Simulation summary

compound & system & method & remark & result \\
\hline
clean Ir(111) surface & Mo atom (bonded to 5 Cl, and to 3 Ir of the surface) of intact adsorbed MoCl5, at a coverage of 0.98/nm² & r2SCAN+rVV10 & may be in another magnetic state & shortest bond length Mo-Cl 2.32 Å; longest bond length Mo-Cl 2.57 Å; shortest bond length Mo-Ir (to the surface) 2.50 Å; longest bond length Mo-Ir (to the surface) 2.83 Å; height above the adsorbate-free surface's top heavy atom 2.2 Å \\
bare W(110) & Mo(CO)6 adsorbed on a full inhibitor layer of ethanethiol (bound by EtSH → C2H5S* + ½ H2; 6.1 per nm²), 1.48 nm² cell & transition-state theory on optB88-vdW//r2SCAN+rVV10 & not checked against measurements; with estimated vibrations & log10 of the rate constant of molecular desorption in s⁻¹ (150 °C) 12.4 \\
wurtzite AlN & substitutional boron on the aluminum site paired with hydrogen in an interstitial position, charge +1, Cs symmetry, local vibrational mode: the highest of 3, mainly a stretch of N-H & HSE06 at r2SCAN's lattice & - & harmonic wavenumber 3602 cm-1 \\
Br-atom loss on electron ionization of gaseous SOBr2 (products: SOBr⁺ + Br + 2 e⁻) & - & B2GP-PLYP-D3(BJ)//ωB97X-D3(BJ) & not checked against measurements & thermochemical threshold energy at 0 K 10.91 eV \\